Simulation summary

Rb2P3 [Fmmm], neutral H_i, calculated in a cell of 30 atoms; DFT-LDA (remark: doubtful: the moment doesn't fit the electron count, so bands are partly filled on this k-mesh); net spin magnetization integrated over the cell: 0.820 μB; largest local magnetic moment (spin contribution): 0.189 μB
ferroelectric LiTaO3, Te_Ta, with 7.14% tellurium; DFT (PBEsol); net spin magnetization integrated over the cell: 1 μB; largest local magnetic moment (spin contribution): 0.156 μB
Li2O [Pnma], As substituting for O, 1 in 16; DFT (PBEsol); net spin magnetization integrated over the cell: 1 μB; largest local magnetic moment (spin contribution): 0.319 μB
Lu2ZnO4 [C2/m], Ag substituting for Zn, 1 in 4; DFT (r2SCAN); net spin magnetization integrated over the cell: 1 μB; largest local magnetic moment (spin contribution): 0.299 μB
La2YLuO6 [R3], neutral La vacancy (site 1 of 2), 30-atom cell; r2SCAN+D3(BJ)-ATM; net spin magnetization integrated over the cell: 3 μB; largest local magnetic moment (spin contribution): 0.461 μB
Ba3Sc4O9 [R-3m], Rb_Ba (9-fold site), with 16.7% rubidium; DFT (PBEsol) (remark: doubtful: the moment doesn't fit the electron count, so bands are partly filled on this k-mesh); net spin magnetization integrated over the cell: 0.753 μB; largest local magnetic moment (spin contribution): 0.138 μB
MnHfF6 [Fm-3m], Nb_Hf, 1-in-4 replacement; r2SCAN50; net spin magnetization integrated over the cell: 21 μB; largest local magnetic moment (spin contribution): 4.714 μB
K2MgC2O6 [R-3m], neutral H_i, calculated in a cell of 33 atoms; DFT (PBEsol); net spin magnetization integrated over the cell: 1 μB
LN-type ZnTiO3, C_Zn, 1-in-8 replacement; DFT (PBEsol) (remark: doubtful: two programs disagree under PBEsol); net spin magnetization integrated over the cell: 1.999 μB; largest local magnetic moment (spin contribution): 0.317 μB
Ag3TeSe3Br [R3m], P_Se, 1-in-12 replacement; SCAN+rVV10; net spin magnetization integrated over the cell: 1 μB; largest local magnetic moment (spin contribution): 0.243 μB
Pb2As3O6Br [P2_1/m], Sn_As (site 1 of 3), 1-in-12 replacement; DFT (r2SCAN); net spin magnetization integrated over the cell: 1 μB
BaAl2S4 [P4/nbm], neutral V_Al (site 1 of 2), calculated in a cell of 28 atoms; DFT-LDA; net spin magnetization integrated over the cell: 1 μB; largest local magnetic moment (spin contribution): 0.231 μB
Bi2FeAlO6 [R-3], neutral Al_Fe, calculated in a cell of 40 atoms; PBEsol+SOC (remark: not the ground state); net spin magnetization integrated over the cell: 14.98 μB; largest local magnetic moment (spin contribution): 3.960 μB; maximum absolute local orbital moment: 0.020 μB
ZnInF5 [C2/c], neutral V_In, calculated in a cell of 28 atoms; DFT (r2SCAN); net spin magnetization integrated over the cell: 3 μB; largest local magnetic moment (spin contribution): 0.465 μB
MgFe2O4 [P2/m], Ru_Fe, 1-in-8 replacement; revPBE0; net spin magnetization integrated over the cell: 2 μB; largest local magnetic moment (spin contribution): 4.023 μB
ferroelectric LiNbO3 [R3c], Ni substituting for Li, 1 in 8; SCAN+rVV10 (remark: doubtful: the moment doesn't fit the electron count, so bands are partly filled on this k-mesh); net spin magnetization integrated over the cell: 1.528 μB; largest local magnetic moment (spin contribution): 1.564 μB
KFeAgF6 [C2], neutral V_F (site 3 of 3), calculated in a cell of 27 atoms; DFT (PBEsol); net spin magnetization integrated over the cell: 13 μB; largest local magnetic moment (spin contribution): 3.757 μB
CsKZnSn [Amm2], neutral Cs vacancy, 32-atom cell; DFT-LDA (remark: doubtful); net spin magnetization integrated over the cell: 0.000 μB; largest local magnetic moment (spin contribution): 0.000 μB
Cs2TeOF4 [Cmcm], neutral V_Cs (12-fold site), calculated in a cell of 32 atoms; DFT (r2SCAN); net spin magnetization integrated over the cell: 1 μB; largest local magnetic moment (spin contribution): 0.127 μB
orthorhombic perovskite CaTiO3, As_O (5-fold site), 1-in-24 replacement; DFT-LDA; net spin magnetization integrated over the cell: 1 μB; largest local magnetic moment (spin contribution): 0.664 μB
LiZrPdIn [F-43m], neutral Zr-on-Li antisite, 32-atom cell; DFT (PBEsol) (remark: doubtful: the moment doesn't fit the electron count, so bands are partly filled on this k-mesh); net spin magnetization integrated over the cell: 2.846 μB; largest local magnetic moment (spin contribution): 0.993 μB
PdSe6Cl2 [P21/c], Sb substituting for Se (site 1 of 3), 1 in 24; TASK; net spin magnetization integrated over the cell: 1.012 μB; largest local magnetic moment (spin contribution): 0.386 μB
stannite Cu2ZnSnSe4, Hf_Cu, 1-in-8 replacement; DFT-LDA (remark: doubtful); net spin magnetization integrated over the cell: 0.002 μB; largest local magnetic moment (spin contribution): 0.001 μB
Pb6SnSe4Te3 [Cm], neutral Se_Pb (site 4 of 6), calculated in a cell of 42 atoms; SOGGA11-X; net spin magnetization integrated over the cell: 2 μB; largest local magnetic moment (spin contribution): 0.639 μB